We ran optB86b-vdW on r2SCAN geometries on manganese on the silicon site (Mn_{Si}) in orthorhombic Si2Ti (space group Cmcm) (lowest of the nonequivalent sites, elemental-reference or zero-vacancy-energy bounds for the rich limits, equilibrium with other compounds disregarded) (remark: not checked against measurements) and found that its Mn impurity formation energy in the Ti-rich limit, referenced to bulk Mn is -0.17 eV and its Mn impurity formation energy in the Si-rich limit, referenced to bulk Mn is 0.68 eV.

When an interstitial nitrogen atom (N_{i}) in cubic CNb (space group Fm-3m) (lowest-energy site, N coordinated by 1 C, relative to gas-phase N2) is calculated with r²SCAN (remark: not checked against measurements; the defect's cell may have distorted, which slightly raises its energy), the dissolution energy neglecting zero-point vibrations is 3.64 eV and the dissolution energy including zero-point vibrational energy is 3.70 eV.

We ran rev-vdW-DF2 on r2SCAN+rVV10 geometries on one He atom in Y2O3 in non-crystalline form (deepest energy well in a single cell, centered 1.78 Å from the closest atom of the undisturbed matrix, with a closest contact of 2.42 Å between He and O) (remark: not checked against measurements; a learned potential made the glass; bonds of the glass change; counted from a lower form of the glass) and found that its dissolution energy (referenced to the free gas, negative if favorable) is 0.28 eV.

We ran RPBE on r2SCAN geometries on indium on the silicon site (In_{Si}) in tetragonal MoSi2 (space group I4/mmm) (rich limits from the elemental reference phases or the onset of spontaneous vacancy formation, neglecting secondary compound phases) (remark: not checked against measurements; may not be converged with the cell's size) and found that its In impurity formation energy in the Mo-rich limit, referenced to bulk In is 1.67 eV and its In impurity formation energy in the Si-rich limit, referenced to bulk In is 2.36 eV.